[DFT-LDA] monoclinic La4SbP2Se (space group No. 10), neutral Se antisite on the P site (Se_P) (site 1 of 2), 32-site supercell: D(E) averaged from about 0.4 eV below to about 0.4 eV above EF = 0.315 states/eV per atom
[GGA-PBEsol] triclinic Zr4C2O (space group No. 2): D(E) averaged from about 0.4 eV below to about 0.4 eV above EF = 0.337 states/eV per atom
[HSE06 hybrid DFT] Tl2ZrSe3 (space group P21/m), (010) surface, 6.0 Å film: electron affinity χ = 3.57 eV
[SOGGA] Sc6IrRh3Cu2 (space group Cm) (remark: doubtful: it includes the strain energy of another functional's geometry): mixing energy relative to Sc3Ir2Cu and Sc3Rh2Cu in the Cmmm structure = -2.972 meV atom⁻¹